Calculated properties

Compound  Space group  System  Theory  Remark  Result
interstitially incorporated Ru in amorphous Ru37Ta37N26  -  relaxed from the largest voids, site-averaged  r2SCAN meta-GGA  a learned potential made the glass  Bader charge of Ru (at rest) -0.19 e; Bader volume of Ru (at rest) 16.1 Å³; magnetic moment of Ru (at rest) 0.0 μB; distance from Ru to its nearest atom (at rest) 2.14 Å
Al3Sc  Pm-3m, #221  substitutional Ru on the Sc site at a superlattice intrinsic stacking fault on the (111) plane, displacement vector 1/3[-1-12]  r2SCAN meta-GGA  -  Bader charge of Ru (on the site nearest the fault plane) -2.78 e; distance from Ru to its nearest atom (on the site nearest the fault plane) 2.541 Å; Bader charge of Ru (far from the fault) -2.85 e; distance from Ru to its nearest atom (far from the fault) 2.468 Å; relaxation volume (far from the fault) -7.7 Å³
adsorbate-free Ru(0001)  -  surface Ru atom (bonded to 9 Ru, and to Cl of the adsorbate; level with the adsorbate-free surface's top heavy atom; one of 3 alike) beside intact adsorbed SiHCl3, surface coverage 0.99 nm⁻²  r2SCAN on r2SCAN+rVV10 geometries  at best metastable, as a reacted form is lower  Bader charge of Ru (ground state) -0.01 e; Bader charge of Ru (with the core hole, counting its charge) -0.27 e
an extra Ru atom in amorphous Zn2SiO4  -  charge 0, mean over cells  r2SCAN meta-GGA  a learned potential made the glass  Bader charge of Ru (at the start of migration) 0.52 e; net spin moment (at the start of migration) 0 μB; distance from Ru to its nearest atom (at the start of migration) 2.06 Å; strain energy of the glass (at the start of migration) 2.83 eV
single Ru atom on free-standing monolayer 1H-WSe2 with a single W vacancy  -  adsorption from the upper side, relaxed  r2SCAN+rVV10  -  Bader charge of Ru 0.31 e; Hirshfeld moment of Ru 0.08 μB; net spin moment 2 μB; shortest Ru-Se distance 2.28 Å
NbC  Fm-3m, #225  ruthenium diffusing by the vacancy mechanism, on the Nb sublattice, in a pair with one Nb vacancy  r2SCAN meta-GGA  -  Bader charge of Ru (in the lowest state) 0.70 e; magnetic moment of Ru (in the lowest state) 0.0 μB; relaxation volume (in the lowest state) -5.1 Å³; shortest Ru-C distance (in the lowest state) 2.18 Å
bare RuAl(110)  -  surface Ru atom (bonded to 6 Al and 4 Ru, and to Cl of the adsorbate; 0.2 Å above the adsorbate-free surface's top heavy atom; one of 4 alike) beside intact adsorbed NbCl5, coverage 1.00 per nm²  r2SCAN on r2SCAN+rVV10 geometries  at best metastable, as a reacted form is lower  Bader charge of Ru (ground state) -1.44 e; Bader charge of Ru (with the core hole, counting its charge) -1.32 e
NiAl  Pm-3m, #221  ruthenium diffusing by the vacancy mechanism, on the Ni sublattice, in a pair with one Ni vacancy  r2SCAN meta-GGA  -  Bader charge of Ru (in the lowest state) -3.14 e; magnetic moment of Ru (in the lowest state) 0.0 μB; relaxation volume (in the lowest state) 0.7 Å³; shortest Ru-Al distance (in the lowest state) 2.51 Å; shortest Ru-Ni distance (in the lowest state) 2.86 Å